Task: estimate the HSE06 result for triclinic C$_8$H$_9$NO$_6$ (P$\bar{1}$).
Answer: calculated VBM–CBM gap 3.83 eV

Q: What does r²SCAN give for orthorhombic Mn$_3$Pd$_4$Ag (Pmmm)?
A: The heat of formation is -0.44 eV/atom.

Task: estimate the r2SCAN+rVV10 result for Pb4MnS5 (I4).
Answer: average volume per atom 24.6 Å^3/atom

Task: estimate the r²SCAN result for orthorhombic Sc$_2$MnPd$_5$ (Pbam).
Answer: number of 3d electrons per scandium atom in filled states 1.7, occupied Sc 3d band center relative to the Fermi level -3.10 eV, number of 3d electrons per manganese atom in filled states 5.4, occupied Mn 3d band center relative to the Fermi level -3.55 eV, number of 4d electrons per palladium atom in filled states 9.3 and occupied Pd 4d band center relative to the Fermi level -3.57 eV

Task: estimate the r²SCAN result for strontium nickel platinum nitride (Sr2NiPtN) (P4/mmm, tetragonal).
Answer: strontium electric field gradient (V$_{zz}$) -10.4 ×10²¹ V/m², EFG asymmetry parameter η at the Sr site 0.80, magnitude of the Sr quadrupole coupling constant 76.5 MHz, frequency of the uppermost Sr NQR line 12.1 MHz, nickel electric field gradient (V$_{zz}$) -2.71 ×10²¹ V/m² and EFG asymmetry parameter η at the Ni site 0.00

Q: What does r²SCAN give for Sr4Mg3Zn (P4/mmm) (remark: metallic, and in good metals electrons carry most of the heat)?
A: The K/G is 1.63, the longitudinal sound velocity is 3.71 km/s, the S-wave velocity V$_S$ is 2.15 km/s, the mean acoustic wave velocity is 2.39 km/s, the θ$_D$ is 218 K and the κ$_{ph}$,min is 0.42 W/(m·K).

Q: What does r2SCAN+U give for triclinic Ti$_5$V(PO$_4$)$_6$ (P1)?
A: The Bader volume averaged over Ti sites is 8.5 Å³, the Bader volume averaged over V sites is 7.9 Å³, the Bader volume averaged over P sites is 2.8 Å³ and the Bader volume averaged over O sites is 15.3 Å³.

Q: What does r2SCAN+U give for tetragonal Mg$_6$ZnFeO$_8$ (P4/mmm)?
A: The hole eff. mass (ab plane) is 23 m₀.